Calculated properties

When a slab model of the (010) surface of Ga3PAs2 (t_film ≈ 10 Å, surface ∥ parent {10-10}_hex, Sb replacing the outermost As) is calculated with HSEsol, the theoretical smallest direct gap is 0.897 eV.

When the (11-20) surface of In4PAsSb2 (P3m1) (4.4 Å film) is calculated with HISS+SOC, the theoretical smallest direct gap is 2.289 eV.

When orthorhombic TlO4Cl(100) surface (Pnma) (9.3 Å thin film) is calculated with HISS, the theoretical smallest direct gap is 6.986 eV.

We ran MVS on the (11-20) surface of CsTlO2 (R-3m) (7.1 Å film) and found that its theoretical smallest direct gap is 2.472 eV.

When the (100) surface of K2TlPO4 (Imm2) (14.2 Å film) is calculated with HISS, the theoretical smallest direct gap is 4.246 eV.

We ran HISS on the (11-20) face of SrTa2O6 (strontium metatantalate) (P-31m) (5.3 Å thin film) and found that its theoretical smallest direct gap is 6.825 eV. As measured, bulk SrTa2O6 (orthorhombic, Pnma) has a band gap of 4.4 eV.

We ran HSE06 on HfFeRhAl (F-43m) (remark: doubtful) and found that its theoretical smallest direct gap is 1.103 eV.

We ran HSE06 on Cd2OTe (I-42d) and found that its theoretical smallest direct gap is 0.610 eV.

We ran rev-vdW-DF2 on ZrSn4S10 (C2/m) and found that its theoretical smallest direct gap is 0.982 eV.

We ran HSE06 on Rb4SSe(101) surface (P4/mmm) (4.5 Å thin film) and found that its theoretical smallest direct gap is 2.350 eV.

When Cd5S2Se3(100) surface (C2) (18.9 Å thin film) is calculated with sX-LDA, the theoretical smallest direct gap is 1.167 eV.

We ran SCAN on RbLiSe(100) surface (P4/nmm) (11.4 Å thin film) and found that its theoretical smallest direct gap is 2.667 eV.